r2SCAN predicts that Cs₂PdI₆ (I4/mmm, #139) has a volumetric mass density of 4.91 g/cm3, an E_compound − E_competing phases of 14 meV/atom and a cohesive energy (E_coh) of 2.37 eV per atom.